Computed values

Nb4N3 (No. 139), Os impurity, chemical potentials bounded by the elemental phases or spontaneous vacancy formation, competing compounds not considered
functional: RPBE on r2SCAN geometries
remark: the same calculation in r2SCAN missed its lab check
Q (V_Nb mechanism, equilibrium, Nb-rich, from the most stable site): 4.27 eV
equilibrium Ea for Nb-vacancy-assisted diffusion from the ground-state site, N-rich: 2.90 eV

niobium nitride (No. 187), Pd impurity, chemical potentials bounded by the elemental phases or spontaneous vacancy formation, competing compounds not considered
functional: PBEsol on r2SCAN geometries
remark: the same calculation in r2SCAN missed its lab check
Q (V_Nb mechanism, equilibrium, Nb-rich, from the most stable site): 5.85 eV
equilibrium Ea for Nb-vacancy-assisted diffusion from the ground-state site, N-rich: 3.19 eV